Simulation summary

Compound	Space group	Case	Functional	Remark	Result
monoclinic ZrO2	P2_1/c	iridium substituting for zirconium (Ir_Zr), charge +3, spin 2, about C1 symmetry, nucleus: Zr with 7 O at 2.04 to 2.26 Å, 3.23 Å from the atom with the most spin	HSE06 hybrid DFT	-	net spin on the atom (in its Voronoi cell) 0.000 electrons; net s spin on the atom (in its PAW sphere) 0.002 electrons; net p spin on the atom (in its PAW sphere) 0.001 electrons; net d spin on the atom (in its PAW sphere) -0.003 electrons
alpha-Al2O3	-	oxygen–gallium defect pair (O_i–Ga_Al), lowest-energy configuration for each charge state	DD-r2SCAN	not checked against measurements	relaxation volume (charge -2, Fermi level at the valence band top) 13.5 Å³; relaxation volume (charge -2, Fermi level at the conduction band bottom) -2.6 Å³; slope of the formation energy with tensile biaxial strain in the (001) plane (charge -2, Fermi level at the valence band top) -615 meV/%; slope of the formation energy with tensile strain under uniaxial stress along [100] (charge -2, Fermi level at the valence band top, minimum over orientations) -233 meV/%; slope of the formation energy with tensile strain under uniaxial stress along [100] (charge -2, Fermi level at the valence band top, maximum over orientations) -200 meV/%
Ga/V co-substituted ZrO2 (monoclinic, P21/c) with cation fractions of 3.12% and 3.12%, respectively	-	relaxed lattice parameters and positions (zero stress), one Zr30GaVO64 SQS, no configurational averaging	HSE06 on r2SCAN+rVV10 geometries	not checked against measurements	highest filled level relative to the polar Pca21 phase's (aligned at the anions) 0.03 eV; lowest empty level relative to the polar Pca21 phase's (aligned at the anions) 0.04 eV
bixbyite In2O3	-	nitrogen–aluminum defect pair (N_O–Al_In), charge +2, spin 1/2, on the In site with 6 O at a mean 2.19 Å, about C1 symmetry, nucleus: Al with 4 O at 1.85 to 1.96 Å and 1 N at 1.91 Å, part of the defect, 1.91 Å from the atom with the most spin	HSE06 hybrid DFT	the isotropic part lacks core polarization	principal ²⁷Al hyperfine value (smallest in size) -20.0 MHz; principal ²⁷Al hyperfine value (middle in size) -24.0 MHz; principal ²⁷Al hyperfine value (largest in size) -24.3 MHz
monoclinic InGaZnO4	P2/m	vacancy–tungsten defect pair (V_Zn–W_In), ordered-cation cell, In site, coordination number 6 (O), d_avg = 2.19 Å, M = 0 μB (q = +1), M = 1 μB (q = 0)	DD-r2SCAN	-	transition level above valence band (+1/0) 3.19 eV; transition level below conduction band (+1/0) 0.89 eV
β-Si3N4(0001) with surface Si-H and NH densities of 6.0 and 6.0 nm⁻²	-	etch step (*N)2(*NH)SiH + HF(g) → (*N)(*NH)SiHF + *NH (HF breaking the Si-N back bond (to *N)), A_cell = 1.50 nm²	HSE06-D3(BJ)//r2SCAN+rVV10	r2SCAN+rVV10 missed its lab check on barriers	activation barrier (from the adsorbed state) 0.99 eV; transition-state energy (relative to the separated reactants) 0.53 eV; reverse barrier 0.48 eV
Si-I	-	nitrogen–sulfur defect pair (N_i–S_Si), charge state 0, total spin 1/2, point group approx. Cs	HSE06 hybrid DFT	the cell is far too small for this state	net spin on all the N atoms 0.00 electrons; net spin on all the S atoms 0.04 electrons; net spin on all the Si atoms 0.96 electrons
4H-SiC	P63mc	Al on Si's site next to interstitial F, 4H polytype, charge -1, spin 1/2, on the hexagonal site of Si, about C1 symmetry, nucleus: Si with 4 C at 1.83 to 1.89 Å, 1.83 Å from the atom with the most spin, mean of 2 alike	DD-PBE0 on HSE06 geometries	this charge is never the stable one	net spin on the atom (in its Voronoi cell) 0.012 electrons
amorphous gallium zinc oxide with an atomic Ga:Zn ratio of 2:1	-	Ga atom (bonded to 4 O; 3.34 Å from the defect) at an O vacancy holding one H (charge -1; as H on metal; the missing O was bonded to 2 Ga and 2 Zn; nearest metals Ga at 1.6 Å, Ga at 2.1 Å, Zn at 2.4 Å, Zn at 3.3 Å and Zn at 3.4 Å)	LAK on r2SCAN geometries	such values missed their lab check; a learned potential made the glass; metals trap two of the electrons; includes a lasting rearrangement of the glass	quadrupole coupling C_Q of ⁷¹Ga 12.6 MHz
low quartz (SiO2)	-	hydrogen–zirconium defect pair (H_i–Zr_Si), net magnetization 0 μB (q = +1), 1 μB (q = 0)	r2SCAN meta-GGA	one charge is never the lowest (negative U); such barriers missed their lab check, and real ones can be far lower	Marcus capture barrier (electron capture at charge +1) 0.04 eV; classical capture barrier from the configuration-coordinate curves (hole capture at charge 0) 1.86 eV; Marcus capture barrier (hole capture at charge 0) 1.84 eV
MoS2 monolayer with 8.6 added Cl atoms/nm²	-	recoil ejection of MoCl5 from the surface, one run with MoCl5 recoiling as a unit at an initial 1.24 eV along the outward normal, bound to the surface by 1 Mo–S bond, its Mo starting 1.66 Å below the uppermost atom, 1.40 nm² supercell at 0 K	r2SCAN molecular dynamics	-	largest displacement in the slab (as the MoCl5 comes clear) 0.67 Å
cubic NbC	Fm-3m	Na solute, chemical potentials bounded by the elemental phases or spontaneous vacancy formation, competing compounds not considered	optB86b-vdW on r2SCAN geometries	the same calculation in r2SCAN missed its lab check; this route is in doubt	equilibrium activation energy of diffusion by Nb vacancies, from its most stable site (Nb-rich) 8.12 eV; equilibrium activation energy of diffusion by Nb vacancies, from its most stable site (C-rich) 7.99 eV
dissociation of adsorbed CH3N(CH)CH3 into adsorbed N(CH3)2 and CH on the (101) surface of θ-CuAl2, Al/Cu-terminated	-	-	rev-vdW-DF2	this method missed its lab check	activation barrier from the adsorbed reactant 0.91 eV
cubic Rh	Fm-3m	(111) cleavage with Zn replacing Rh atoms at the fracture plane, 4.0 Zn atoms/nm² (1 per 4 primitive surface cells), charge-neutral supercell, cleaved between atomic layers 2.19 Å apart	r2SCAN+rVV10 on r2SCAN geometries	not checked against measurements; r2SCAN probably overstates the clean faces' magnetism	relaxed work of separation (both faces together) 5.06 J/m²
amorphous In-Ga-Zn oxide (In:Ga:Zn = 2:1:3)	-	O atom (bonded to 1 In, 1 Ga and 2 Zn; 2.46 Å from the defect) at an O vacancy with one H 2.6 Å away (charge -1; as H on metal; the missing O was bonded to 3 In and 1 Zn; the metals nearest to the vacant site are In at 1.8 Å, Zn at 2.3 Å, In at 2.3 Å, In at 2.6 Å and Zn at 2.8 Å)	LAK on r2SCAN geometries	such values missed their lab check; a learned potential made the glass; it may ionize in a larger cell; metals trap two of the electrons, and in HSE06 such forms are almost never as stable as charge +1	quadrupole coupling C_Q of ¹⁷O 2.94 MHz
diamond (Fd-3m) with Si on 0.781% of the C sites (1.4×10²¹ cm⁻³)	-	periodic array of neutral dopants, at the undoped r2SCAN lattice, no spin-orbit coupling	HSE06 on r2SCAN geometries	this method missed its lab check	theoretical change in the band gap on doping (between the host-like band edges) -0.102 eV
aqueous conversion of [Fe(C2H3O2)2(H2O)4] (octahedral, quintet, ligand bound by 2 carboxyl O) to [Fe(C2H3O2)2(H2O)2] (octahedral, quintet, ligand bound by 4 carboxyl O)	-	balanced by liquid water; ligand, in any protonation state: acetate	LC-ωPBE-D3(BJ)/SMD//B3LYP-D4 with no outer waters	not checked against measurements	standard Gibbs energy change at 25 °C -9.7 kJ/mol
aqueous conversion of [Sn(C3H4N2)2(H2O)2]²⁺ (distorted seesaw, singlet, ligand bound by 2 ring N, protonated at ring N ×2) to [Sn(C3H4N2)2(H2O)]²⁺ (trigonal pyramidal, singlet, ligand bound by 2 ring N, protonated at ring N ×2)	-	balanced by liquid water; ligand, in any protonation state: imidazole	PBE0-D3(BJ)/SMD//B3LYP-D4 with no outer waters	not checked against measurements	standard Gibbs energy change at 25 °C 4.3 kJ/mol
C	Fd-3m	N on C's site next to S on C's site, charge 0, spin 1/2, about Cs symmetry, nucleus: C with 4 C at 1.54 to 1.56 Å, 2.47 Å from the atom with the most spin, mean of 2 alike	DD-PBE0 on HSE06 geometries	this charge is never the stable one	isotropic ¹³C hyperfine coupling a 51.1 MHz; axial ¹³C hyperfine coupling b (A∥ = a + 2b) 0.48 MHz; net spin on the atom (in its Voronoi cell) 0.024 electrons
W at the coincidence interface between Mo(110) and bilayer graphene	-	solute density one per 1.12 nm², 16:22 coincidence cell, 6.2° rotation, graphene strained by -0.1% and -2.6%	r2SCAN+rVV10	not checked against measurements; an idealized interface, with no sites tried inside the graphene	free-surface segregation energy from a substitutional site in bulk Mo (negative if bound) (solute on the Mo fracture surface) 0.00 eV
wurtzite GaN	P63mc	Fe on Ga's site next to Sc on Ga's site, charge +1, spin 2, about C1 symmetry, nucleus: Sc with 4 N at 2.04 to 2.13 Å, part of the defect, 3.2 Å from the atom with the most spin	PBEsol on HSE06 geometries	transition-metal guests' couplings missed their lab check	isotropic ⁴⁵Sc hyperfine coupling a 5.59 MHz; axial ⁴⁵Sc hyperfine coupling b (A∥ = a + 2b) 0.73 MHz
amorphous indium gallium oxide with an atomic In:Ga ratio of 2:1	-	O atom (bonded to 2 In and 1 Ga; 2.75 Å from the defect) at interstitial H (charge -1; as H on metal; nearest metals Ga at 1.7 Å, In at 1.9 Å, Ga at 3.0 Å, In at 3.2 Å and In at 3.4 Å)	LAK on r2SCAN geometries	such values missed their lab check; a learned potential made the glass; the structure isn't a minimum in HSE06; usually not the lowest form at this charge	quadrupole coupling C_Q of ¹⁷O 5.22 MHz
bromine-passivated Ge(100)-2×1 surface with one bromine atom on each dimer atom	-	etch step (*Ge)GeBr3 + HCl(g) → *GeH + GeBr3Cl(g) (HCl breaking the last Ge-Ge back bond; once the site has reacted with 2 Br2), A_cell = 1.28 nm²	HSE06-D3(BJ)//r2SCAN+rVV10 with a ωB97M-V cluster correction	r2SCAN+rVV10 missed its lab check on barriers; a barrierless path may exist; a higher saddle may lie on the way; includes the strain of a crowded layer; other bonds change too; the saddle covers only a later part of the step	activation barrier (from the start of the path) 1.19 eV; transition-state energy (relative to the separated reactants) 0.15 eV
cubic W	Pm-3n	one iodine atom captured by a single vacancy, energetically preferred site on the W sublattice	r2SCAN meta-GGA	not checked against measurements; the small cell strains the interstitial, raising its energy	log10 of the vacancies per host atom needed to trap half of the I (100 °C) -144.3; log10 of the vacancies per host atom needed to trap half of the I (400 °C) -79.8; log10 of the vacancies per host atom needed to trap half of the I (800 °C) -49.9
Pd2Si	P-62m	C trapped at a vacancy of Si, the lowest of the inequivalent Si sites, C next to 6 Pd	RPBE on rescaled r2SCAN geometries	not checked against measurements	binding energy of interstitial C to the vacancy (positive if they attract, without zero-point energy) 0.37 eV; binding energy of interstitial C to the vacancy (positive if they attract, with zero-point energy from r2SCAN) 0.40 eV
NiCl2(10-14) surface with one added formula unit of NiCl2	-	reaction NiI* + Cl* + HI(g) → NiI2* + HCl(g) at the added Ni atom (originally bonded to 4 Cl), 1.44 nm² slab cell	rev-vdW-DF2//r2SCAN+rVV10	not checked against measurements; a lower magnetic state may exist; its electronic state is in doubt	reaction energy of the ligand's uptake -0.36 eV
step in which adsorbed CH2CHCH(CH2)O and adsorbed O react to give adsorbed CH2CCH(CH2)O and adsorbed OH on Ir(100)	-	-	RPBE//rev-vdW-DF2	-	activation barrier from the separately adsorbed reactants 1.24 eV
non-crystalline Ta2O5 carrying 4.7 OH per nm² of surface	-	Hf atom (bonded to 4 Cl, and to 2 O of the surface) of intact adsorbed HfCl4, areal coverage of 0.79 per square nanometer	PBEsol ΔSCF on r2SCAN+rVV10 geometries	not checked against measurements; one small patch, and a learned potential made the glass; the surface is metastable, as it has a lower form; less sure for a transition metal in a compound	core-level Hf 4f7/2 binding-energy shift (relative to Hf bonded to 4 Cl in gaseous HfCl4) -2.54 eV
Cu	Fm-3m	randomly placed In atoms on Cu sites, 5.8 per 100 lattice sites, atoms at rest, averaged over directions	PBEsol + Kubo-Greenwood	-	residual resistivity 3.7 μΩ cm; residual resistivity per defect concentration 0.64 μΩ cm per % of sites
hydroxylated h-La2O3(0001) slab carrying 10.0 OH groups per nm²	-	loss peak (mostly the O-H stretch of OH bonded to three La) in the infrared difference spectrum (after less before, reacting groups only, field normal to the surface, 20 cm-1 line width) of the step O-H* + MoO2Cl2 → O-MoO2Cl* + HCl, 1.2 nm² per periodic cell	r2SCAN+rVV10	not checked against measurements; one of several forms of this termination; the product may have lower forms	infrared intensity lost (per cell, as that of one line of the same height) 9.4 km/mol
B1 MgO	-	gallium substituting for magnesium (Ga_Mg), charge 0, spin 1/2, about Oh symmetry, nucleus: Mg with 6 O at 2.10 to 2.11 Å, 5.16 Å from the atom with the most spin, mean of 24 alike	PBEsol on HSE06 geometries	this charge is never the stable one	quadrupole coupling eQVzz/h of ²⁵Mg 0.17 MHz; net spin on the atom (in its Voronoi cell) 0.001 electrons
rutile SnO2	P42/mnm	Al on Sn's site next to Al on Sn's site, in its lowest form at each charge	DD-r2SCAN	the supercell may bias an open shell's anisotropy; not checked against measurements	lowest principal value of the elastic dipole (positive if it expands the crystal) (charge 0) -25.0 eV; middle principal value of the elastic dipole (positive if it expands the crystal) (charge 0) -16.1 eV; highest principal value of the elastic dipole (positive if it expands the crystal) (charge 0) -15.8 eV